Computed values

Compound  Space group  Case  Theory  Remark  Result
1T-NbS2  -  -  r2SCAN+D3(BJ)  -  average volume per atom 19.2 Å³/atom
gallium vanadium oxide (Ga2V2O7)  C2/m  (110) surface plane, 4.9 Å film  HISS  doubtful: the cells may be in different spin or electronic states, so their differences needn't come from the stated change  theoretical bandgap 3.20 eV
L12 CrPt3(111) surface  Pm-3m  8.9 Å film  AM05  doubtful: it includes the strain energy of another functional's geometry  specific surface energy 2.25 J/m^2
lanthanum manganese palladium antimonide (La2MnPd3Sb4)  C222  In_Sb defect (site 2 of 3), 1 in 12  DFT-PBEsol  not the ground state  mean density of states in a window of roughly ±0.4 eV centred on EF 0.557 states/eV per atom; spin polarisation in the vicinity of the Fermi level -29.40 %; net spin magnetic moment per cell 11.62 Bohr magnetons; maximum local spin moment 3.579 Bohr magnetons
chromium iron aluminum boride (CrFe2AlB4)  Pmmm  Zn_Al defect, 1 in 4  DFT-HSE06  -  mean density of states in a window of roughly ±0.4 eV centred on EF 0.160 states/eV per atom; spin polarisation in the vicinity of the Fermi level 17.44 %; net spin magnetic moment per cell 16.21 Bohr magnetons; maximum local spin moment 2.012 Bohr magnetons
manganese silicide (Mn5Si3)  P63/mcm  -  DFT-r2SCAN  -  mean density of states in a window of roughly ±0.4 eV centred on EF 0.928 states/eV per atom
TlGaSe2  I4/mcm  -  PBEsol+D3  -  c44 19.50 GPa; ν_VRH 0.275; polycrystalline longitudinal sound velocity 2.996 km/s; transverse elastic wave velocity in the polycrystal 1.669 km/s; θD from the mean sound velocity 188.9 K
HfZr2Rh3 intermetallic  -  (001)-oriented film, about 15 Å thick (on the ordered crystal's own axes), with Co for the outermost Rh  HISS  -  E_vac − EF 4.05 eV
strontium tin germanide (SrSn2Ge2)  -  (11-20)-oriented film, about 10 Å thick (on the ordered crystal's own axes)  SOGGA  -  mean density of states in a window of roughly ±0.2 eV centred on EF 0.532 states/eV per atom
Ta5Mo intermetallic  C2/m  Hf_Ta defect (site 3 of 3), 1 in 20  SevenNet-0 (machine-learned potential)  -  substitution energy E_sub 0.39 eV
yttrium gold oxide (Y7AuO12)  P1  middle pair  PET-OMat-S (machine-learned potential)  -  pair association energy (negative favors association) -1.438 eV
cesium strontium fluoride (Cs2SrF4)  I4/mmm  Tl_Cs defect, 1 in 10  DFT-HSE06  -  theoretical width of the largest electronic gap close to EF 6.655 eV; theoretical highest occupied to lowest unoccupied eigenvalue gap 6.655 eV
Cs2PbF2Cl2(100) surface  I4/mmm  9.7 Å film  DFT-HSE06  -  mean distance to the closest neighbouring atom 2.713 Å; film thickness measured between the outermost atomic centers 7.747 Å; smallest interatomic separation 2.203 Å
Zr5C4N  Immm  (001) surface, 16.4 Å film  DFT-HSE06  doubtful  E_vac − EF 3.09 eV
Ti4CoSn intermetallic  P4/mcc  -  mTASK  -  mean density of states in a window of roughly ±0.4 eV centred on EF 1.017 states/eV per atom
InAlAsSb  Pm  -  DFT-HSE06  -  theoretical width of the largest electronic gap close to EF 0.946 eV; theoretical highest occupied to lowest unoccupied eigenvalue gap 0.946 eV
lanthanum palladium germanide (La2Pd3Ge5)  C2/c  -  DFT-r2SCAN  -  mean density of states in a window of roughly ±0.4 eV centred on EF 0.336 states/eV per atom
rubidium lead tin fluoride (Rb2PbSnF6)  R3  O_F defect (next to 1 Sn), 1 in 24  DFT-PBEsol  -  lattice constant a 6.718 Å; cell parameter along the c axis 15.24 Å; average distance from the dopant site to its nearest neighbor 2.021 Å; ΔV_atom/V_atom -2.322 %
cesium sodium iron hydride (Cs2NaFeH6)  P-3m1  (11-20) surface plane, 9.2 Å film  HSEsol  -  maximum local spin moment 0.974 Bohr magnetons
yttrium tungsten oxide (YWO4)  C2/c  -  DFT-PBEsol  without LO-TO splitting  highest optical phonon frequency at Γ 811 cm-1
NbRh2Pt  P4/mmm  Ta substituting for Nb, 1 in 8  DFT-PBEsol  -  mean density of states in a window of roughly ±0.4 eV centred on EF 0.567 states/eV per atom
MgScGa intermetallic  P63/mmc  -  r2SCAN+D3(BJ)-ATM  -  mean density of states in a window of roughly ±0.4 eV centred on EF 0.287 states/eV per atom
Hg2Mo2O7  P-1  W substituting for Mo (site 1 of 2), 1 in 8  vdW-DF2  doubtful: it includes the strain energy of another functional's geometry  substitution energy E_sub -0.78 eV
Sb10Se3  R-3m  P substituting for Se (6-fold site), 1 in 12  DFT (LDA)  doubtful: it includes the strain energy of another functional's geometry  substitution energy E_sub 0.85 eV